Computed values

W3ReS6Se2 in P3m1 was studied in PBE+D3(BJ), where its density equals 8.446 g/cm³, its mean distance to the nearest neighbour equals 2.425 Å, its lattice constant a equals 3.165 Å, its lattice constant c equals 24.65 Å and its mean distance from the W site to its 6 nearest neighbours equals 2.428 Å.
LiCuIn2Se4 in I-4 was studied in PBEsol, where its density equals 5.159 g/cm³, its mean distance to the nearest neighbour equals 2.463 Å, its lattice constant a equals 5.819 Å, its lattice constant c equals 11.71 Å and its mean distance from the Cu site to its 4 nearest neighbours equals 2.397 Å.
rock-salt lanthanum monophosphide was studied in PBEsol, where its density equals 5.274 g/cm³, its mean distance to the nearest neighbour equals 2.991 Å, its lattice constant a equals 5.981 Å and its mean distance from the P site to its 6 nearest neighbours equals 2.991 Å. Experimentally, it has a density of 5.157 g/cm³ (X-ray) and a = 6.01 Å (rock-salt).
Within PBEsol, Ag2In in P6_3/mmc is found to have a density of 9.926 g/cm³, a mean distance to the nearest neighbour of 2.772 Å, a lattice constant a of 4.727 Å, a lattice constant c of 5.716 Å and a mean distance from the Ag site to its first shell of neighbours of 3.003 Å.
Within PBE, Au4Ag2Pd3Sb3 in P3m1 is found to have a density of 10.21 g/cm³, a mean distance to the nearest neighbour of 2.706 Å, a lattice constant a of 4.370 Å, a lattice constant c of 16.61 Å and a mean distance from the Ag site to its first shell of neighbours of 2.808 Å.
Within PBEsol, MgP2O6 (magnesium metaphosphate) in P4_2/mnm is found to have a density of 4.168 g/cm³, a mean distance to the nearest neighbour of 1.738 Å, a lattice constant a of 4.243 Å, a lattice constant c of 8.064 Å and a mean distance from the P site to its 6 nearest neighbours of 1.735 Å. As measured, MgP2O6 (amorphous) has a density of 2.43 g/cm³ (melt-quenched glass).
Bi2RuTiO6 in Pmm2 was studied in PBE, where its density equals 8.321 g/cm³, its mean distance to the nearest neighbour equals 2.018 Å, its lattice constant a equals 3.989 Å, its lattice constant b equals 7.913 Å, its lattice constant c equals 4.190 Å and its mean distance from the Ti site to its 5 nearest neighbours equals 1.954 Å.
PbS (lead monosulfide) in P6_3mc was studied in rev-vdW-DF2, where its density equals 7.349 g/cm³, its mean distance to the nearest neighbour equals 2.901 Å, its lattice constant a equals 4.103 Å, its lattice constant c equals 7.415 Å and its shortest distance from Pb to another atom equals 2.901 Å. When PbS (Fm-3m) is measured, the density is 7.5 g/cm³ (300 K).
HfSSe in P-3m1 was studied in PBE+D3(BJ), where its density equals 7.011 g/cm³, its mean distance to the nearest neighbour equals 2.601 Å, its lattice constant a equals 3.655 Å, its lattice constant c equals 11.85 Å and its mean distance from the Hf site to its 6 nearest neighbours equals 2.601 Å. Experimentally, it has a = 3.694 Å (CdI2 type).
Within PBEsol, Co2Si in P63/mmc is found to have a density of 7.833 g/cm³, a mean distance to the nearest neighbour of 2.285 Å, a lattice constant a of 3.847 Å, a lattice constant c of 4.830 Å and a mean distance from the Co site to its first shell of neighbours of 2.473 Å. In the lab, Co2Si (Pnma) shows a density of 7.28 g/cm³ (273 K).
Within PBEsol, TaBaSe2 in P-6m2 is found to have a density of 7.567 g/cm³, a mean distance to the nearest neighbour of 2.742 Å, a lattice constant a of 3.569 Å, a lattice constant c of 9.474 Å and a mean distance from the Ba site to its 2 nearest neighbours of 3.130 Å.
Within PBEsol, Cs2Ge2Cl3Br3 in P-4m2 is found to have a density of 4.112 g/cm³, a mean distance to the nearest neighbour of 2.873 Å, a lattice constant a of 5.346 Å, a lattice constant c of 10.70 Å and a mean distance from the Ge site to its 6 nearest neighbours of 2.674 Å.